At the TASK level, an O vacancy with added NH near the interface of amorphous La2O3 on amorphous SiO2 (0.5 Å into the amorphous La2O3 from interface 1) (remark: one site in one model; one charge is only metastable; the glass itself may hold the carrier; the passivant doesn't stay bonded at the defect; includes a wider rearrangement of the stack; involves a charge at which the stack's own anions bond to each other; an unsure charge correction; its depth differs with its charge; the same calculation in HSE06 missed its lab check) shows a (+6/+5) charge transition level above the a-La₂O₃ VBM of -0.04 eV.